{"formula": "amorphous InGaZnO4 (a-InGaZnO4)", "case": "In atom (bonded to 5 O; 3.92 Å from the defect) at interstitial H (charge -1; as a hydroxyl; nearest metals Ga at 2.5 Å, Ga at 2.7 Å, In at 2.7 Å, Zn at 2.7 Å and Ga at 2.8 Å)", "xc": "r2SCAN meta-GGA", "remark": "such values missed their lab check, which had only other elements; a learned potential made the glass; it may ionize in a larger cell; metals trap two of the electrons, and in HSE06 such forms are almost never as stable as charge +1; includes a lasting rearrangement of the glass; the sign means little, as η is near 1", "C_Q(¹¹⁵In) [MHz]": -55, "electric-field-gradient (EFG) asymmetry η": 0.98}